Calculated properties

[r2SCAN] ordered AgGaSe1.75S0.25 (space group P1): formation energy from the elements = -0.55 eV atom⁻¹
[PBEsol] cobalt phosphoselenide (space group P2_1/c): formation energy from the elements = -0.57 eV atom⁻¹
[HSE06] ordered Hf0.5Zr0.5Pd6In (space group I4/mmm): formation energy from the elements = -0.87 eV atom⁻¹
[rev-vdW-DF2] Sr4SeSI4 (space group C2/m): formation energy from the elements = -2.09 eV atom⁻¹
[PBEsol] ordered Ag2HgSi0.5Ge0.5Se2Te2 (space group C2): formation energy from the elements = -0.12 eV atom⁻¹
[optB88-vdW] AlPd2Y2 (space group P4/mbm) (remark: doubtful: it includes the strain energy of another functional's geometry): formation energy from the elements = -0.89 eV atom⁻¹
[PBEsol] ZnZr6Sb2 (space group P-62m): formation energy from the elements = -0.58 eV atom⁻¹
[PBEsol] In12C2PN3 (space group P1): formation energy from the elements = 0.39 eV atom⁻¹
[r2SCAN+rVV10] ZnBeTe2 (space group P3m1): formation energy from the elements = -0.46 eV atom⁻¹
[r2SCAN+D3(BJ)] Ra2GeO4 (space group I4/mmm): formation energy from the elements = -2.48 eV atom⁻¹
[optPBE-vdW] Nb2TiAs (space group I-4) (remark: doubtful: it includes the strain energy of another functional's geometry): formation energy from the elements = -0.47 eV atom⁻¹
[PBEsol] GaZnNb (space group P4/nmm): formation energy from the elements = -0.24 eV atom⁻¹
[HSE06] Au2MnMg (space group Fm-3m) (remark: doubtful: it includes the strain energy of another functional's geometry): formation energy from the elements = -0.48 eV atom⁻¹
[PBEsol] Pb3MgS2Se2 (space group R3m): formation energy from the elements = -0.72 eV atom⁻¹
[r2SCAN] TiIn3 (space group I4/mmm): formation energy from the elements = -0.13 eV atom⁻¹
[PBEsol] Ga2InSc4N7 (space group I4mm): formation energy from the elements = -1.18 eV atom⁻¹